Calculated properties

* the reaction HCOOH* → HCO* + OH* on Ru(0001) precovered with 4.9 C2H5 per nm², 1.02 nm² cell: RPBE//rev-vdW-DF2 (remark: not checked against measurements; the layer has a lower arrangement that the search missed; the search may have missed a lower arrangement of the layer) reaction energy (each species adsorbed separately) 0.01 eV
* gaseous Rh(OMe), name: methoxorhodium: binary-encounter-Bethe (BEB) theory on G0W0 levels//ωB97X-D3(BJ) (remark: not checked against measurements) electron-impact ionization rate coefficient (Maxwellian electrons, kT = 2 eV) 9.2e-16 m³/s, electron-impact ionization rate coefficient (Maxwellian electrons, kT = 3 eV) 5.4e-15 m³/s, electron-impact ionization rate coefficient (Maxwellian electrons, kT = 5 eV) 2.6e-14 m³/s, electron-impact ionization rate coefficient (Maxwellian electrons, kT = 10 eV) 1.1e-13 m³/s
* Sn on Si's site near the interface of pseudomorphic Si0.75Ge0.25 on Si(001), 2.1 Å into the Si0.75Ge0.25 from interface 1, at a site bonded to 4 Si, Fermi level at the VBM of Si0.75Ge0.25, against grey Sn and Si: hybrid DFT (HSE06) (remark: one site in one model; a hybrid's energy for a metal is a doubtful reference; not checked against measurements) formation energy (charge 0) 0.59 eV
* iridium interstitial in amorphous SiOCN with 11% hydrogen, averaged over the lowest-energy site in each cell: DFT (r2SCAN) (remark: not checked against measurements; the glass is a bond-switching model) transition level above valence band (+1/0) 1.29 eV, transition level above valence band (0/-1) 2.56 eV